DFT results

compound	symmetry	system	method	remark	result
rutile-type iridium oxide	-	-	r2SCAN, for the best-conducting or the mean polarisation	above a zero of ε1 at 1.79 eV that is too damped to count	lowest plasmon energy ħω_p (highest-conductivity or averaged polarization) 8.74 eV
triclinic SnTe₂S₈O₁₈F₆	P1̄	-	HSE06+D3	-	magnetic moment per atom 0.0 μB per atom
trigonal Ag₂Al₇	P3̄1m	(112̄0)-oriented surface	r2SCAN meta-GGA	-	surface energy per unit area 0.9 J/m^2
CuRe2O6	Immm	-	r2SCAN, from the optical spectrum	-	plasma frequency of the Drude term 4.10 eV
monoclinic CsTa₃Te₃	P2₁/m	-	rev-vdW-DF2	-	magnetic moment per atom 0.0 μB per atom
cubic Rb₂LiHgF₆	Fm3̄m	-	r2SCAN meta-GGA	-	volume 15 Å³ per atom
hexagonal Re₂Os₃Ag	P6̄m2	-	r2SCAN+rVV10	-	theoretical E_gap 0.0 eV
orthorhombic yttrium zirconate	Ama2	-	r2SCAN meta-GGA	-	shear modulus 91 GPa; modulus of elasticity 231 GPa
rhombohedral Au₄Sn	R3̄m	-	vdW-DF-cx	-	magnetic moment per atom 0.0 μB per atom
tetragonal sodium zinc antimonide	P4/nmm	-	r2SCAN meta-GGA	-	magnetic moment per atom 0.0 μB per atom
orthorhombic SrPtO₃	Cmcm	temperature: 300	HSE06 hybrid DFT	-	lattice thermal conductivity along the most conductive direction at 300 K from the Boltzmann transport equation with HSE06 50.05 W/m-K; isotopically pure mean κL at 300 K (HSE06, BTE) 28.93 W/m-K; 4ph share of the total scattering rate of heat-carrying phonons at 300 K (HSE06 phonon BTE) 5.1 %; phonon mean free path at 50% cumulative lattice thermal conductivity at 300 K (BTE, HSE06) 50.3 nm; BTE-calculated a-axis lattice thermal conductivity κL at T = 300 K at the HSE06 level 50.05 W/m-K; HSE06-BTE κl ∥ b at 300 K 12.79 W/m-K
Bi2MgTiO6	R3	-	HSE06 hybrid DFT	-	theoretical E_gap 4.2 eV